AgZnRhF<sub>6</sub> (space group P-31c) was studied in r²SCAN, where its ab-plane hole mass equals 5.6 m₀ and its c-axis hole effective mass equals 2.9 m₀.
PdAuO<sub>2</sub> (space group C2/m) was studied in r²SCAN, where its formation enthalpy equals -0.34 eV atom⁻¹.
CaVF<sub>4</sub> (space group C2/c) was studied in r2SCAN+U, where its formation enthalpy equals -3.56 eV atom⁻¹.
Within r2SCAN+rVV10, NaCuPuTeSe<sub>2</sub> (space group P2<sub>1</sub>/m) is found to have a Cu quadrupolar coupling constant C<sub>Q</sub> (absolute value) of 12.0 MHz, a position of the highest-frequency peak in the copper NQR spectrum of 6.16 MHz, an EFG V<sub>zz</sub> (Te) of 24.1 ×10²¹ V/m² and an asymmetry parameter of the electric field gradient at Te of 0.97.